* ordered Cd$_{0.5}$Mg$_{0.5}$S (Pmn2$_{1}$): r2SCAN-L calculated band gap 2.25 eV
* intermetallic ZnPt$_{2}$In (Pmm2), -0.5% isotropic strain within the (010) plane: HSE06 hybrid DFT calculated band gap 0.00 eV